Calculated properties

r2SCAN run on orthorhombic MgScInS4 (#74) finished: volume per atom = 21.8 Å³/atom